{"compound": "CoCp2 adsorbed on bare Ir(111)", "system": "adsorbed without dissociation, 0.98/nm²", "method": "vdW-DF2", "remark": "the same calculation in r2SCAN+rVV10 missed its lab check; partly dissociated, with a bond stretched by over 18%", "adsorption energy (negative if bound) [eV]": -0.97}
{"compound": "free pair of neutral chromium and arsenic atoms", "system": "zero of energy at infinitely separated atoms, lowest electronic state obtained", "method": "scalar-relativistic r2SCAN", "remark": "not checked against measurements", "energy relative to the separated atoms at R = 1.2 Å [eV]": 42.02, "energy relative to the separated atoms at R = 1.3 Å [eV]": 26.56, "energy relative to the separated atoms at R = 1.4 Å [eV]": 16.50, "energy relative to the separated atoms at R = 1.5 Å [eV]": 9.647, "energy relative to the separated atoms at R = 1.6 Å [eV]": 5.166, "energy relative to the separated atoms at R = 1.8 Å [eV]": 0.413}
{"compound": "amorphous multicomponent oxide with In, Ga and Zn cations in a mole ratio of 1:1:2", "system": "Zn atom (bonded to 5 O; to 4 O without the defect; 2.05 Å from the defect) at an O vacancy (charge +2; the missing O was bonded to 1 In and 3 Zn; nearest metals Zn at 2.0 Å, Zn at 2.0 Å, Zn at 2.3 Å, In at 2.4 Å and In at 3.3 Å)", "method": "r2SCAN", "remark": "not checked against measurements; a learned potential made the glass; includes a lasting rearrangement of the glass; without the cell's charged background, about 0.2 eV higher per unit of positive charge; with the core hole its sign may differ", "initial-state contribution to the Zn 1s binding energy shift from the average over Zn atoms in the defect-free film [eV]": -0.24, "Zn 1s binding energy shift in the initial-state approximation, relative to the same atom without the defect [eV]": -0.53}
{"compound": "the gas-phase protolysis SiHCl3 + H2O2 → SiCl3OOH + H2", "method": "PW6B95-D3(BJ)//ωB97X-D3(BJ)", "remark": "the same calculation in ωB97M-V missed its lab check on activation energies", "activation enthalpy at 298 K relative to the separated reactants on the singlet surface [kJ/mol]": 133.4}
{"compound": "a-InGaO (In:Ga = 1:1)", "system": "O atom (bonded to 2 In and 1 Ga; 2.65 Å from the defect) at an O vacancy (charge +2; the missing O was bonded to 3 In and 1 Ga; nearest metals In at 2.2 Å, Ga at 2.3 Å, In at 2.5 Å, In at 2.6 Å and Ga at 3.8 Å)", "method": "LAK on r2SCAN geometries", "remark": "such values missed their lab check; a learned potential made the glass", "¹⁷O quadrupole coupling constant (C_Q) [MHz]": 5.95}
{"compound": "a Si dangling bond (backed by three C) near the interface of Al2O3 on 4H-SiC(0001)", "system": "0.8 Å into the 4H-SiC from interface 1, the Si face, (0001), of 4H-SiC against Al2O3, total charge +1, reaction: Si-H → bare Si + H in a nearby bond", "method": "HISS", "remark": "one path at one site in one model; the end is hardly a minimum; the same calculation in HSE06 missed its lab check", "energy of the final state relative to the neutral passivated site alone and a hole at the valence edge of 4H-SiC [eV]": 2.05}
{"compound": "Si2H6* on TaSi2(10-12) (Si-terminated) with 6.5 I per nm² pre-adsorbed", "system": "cell cross-section 1.53 nm^2", "method": "rev-vdW-DF2", "remark": "this method missed its lab check on clean surfaces; the surface itself rearranges; an adsorbed state may be short-lived; an adsorbate has partly split; it may split as it lands; the search may have missed a lower arrangement of the layer; it binds differently on the clean surface", "ΔΔE_ads vs. clean surface (positive = weaker binding) [eV]": 1.06}
{"compound": "β-Ga2O3", "system": "oxygen divacancy, lowest-energy configuration for each charge state", "method": "DD-r2SCAN", "remark": "not checked against measurements", "lowest principal elastic dipole moment at charge +2 and EF = Ev (positive sign: defect expands the lattice) [eV]": -7.4, "P2 (principal elastic dipole components ordered P1 ≤ P2 ≤ P3, positive = expansive), q = +2, EF = E_VBM [eV]": 0.7, "largest principal value of the elastic dipole tensor in charge state +2 with the Fermi level at the VBM (positive for lattice expansion) [eV]": 5.9}
{"compound": "amorphous multicomponent oxide with In, Ga and Zn cations in a mole ratio of 1:1:4", "system": "Zn atom (bonded to 4 O; 3.13 Å from the defect) at interstitial H (charge -1; as a hydroxyl; nearest metals In at 2.5 Å, Zn at 2.7 Å, Zn at 2.7 Å, Zn at 2.7 Å and Zn at 2.7 Å)", "method": "r2SCAN", "remark": "such values missed their lab check; a learned potential made the glass; metals trap two of the electrons, and in HSE06 such forms are almost never as stable as charge +1; includes a lasting rearrangement of the glass", "⁶⁷Zn NQCC (C_Q) [MHz]": 35.2, "EFG asymmetry parameter η": 0.21}
{"compound": "amorphous multicomponent oxide with In, Ga and Zn cations in a mole ratio of 4:2:3", "system": "Ga atom (bonded to 4 O; 3.70 Å from the defect) at an O vacancy (charge +2; the missing O was bonded to 1 Ga and 2 Zn; nearest metals Zn at 2.0 Å, Ga at 2.1 Å, Zn at 2.3 Å, In at 3.5 Å and Ga at 3.6 Å)", "method": "r2SCAN", "remark": "not checked against measurements; a learned potential made the glass; without the cell's charged background, about 0.2 eV higher per unit of positive charge; with the core hole its sign may differ", "initial-state contribution to the Ga 1s binding energy shift from the average over Ga atoms in the defect-free film [eV]": -0.16, "Ga 1s binding energy shift in the initial-state approximation, relative to the same atom without the defect [eV]": 0.11}
{"compound": "β-Si3N4(0001) terminated with 6.0 NH2/nm² and 6.0 NH/nm²", "system": "etch step (*N)2SiF2 + H2O(g) → (*N)SiF2(OH) + *NH (H2O breaking the Si-N back bond; once the site has reacted with 1 HF; the site also has a dative bond to *NH2), 1.50 nm^2 surface supercell", "method": "transition-state theory on RPBE//r2SCAN+rVV10", "remark": "r2SCAN+rVV10 missed its lab check on barriers; a higher saddle may lie on the way", "log10 of the gas-surface reaction rate per open site in s⁻¹ at 1 Torr and 25 °C, gas phase as the initial state": -18.9, "log10 of the gas-surface reaction rate per open site in s⁻¹ at 1 Torr and 250 °C, gas phase as the initial state": -10.2, "log10 of the gas-surface reaction rate per open site in s⁻¹ at 1 Torr and 600 °C, gas phase as the initial state": -5.5}
{"compound": "adsorbed HCN on Al/Ir-terminated IrAl(110)", "method": "rev-vdW-DF2", "remark": "this method missed its lab check on binding energies", "harmonic free energy of adsorption at 10 Pa and 200 °C [eV]": -0.02, "harmonic free energy of adsorption at 10 Pa and 300 °C [eV]": 0.23, "harmonic free energy of adsorption at 10 Pa and 400 °C [eV]": 0.48}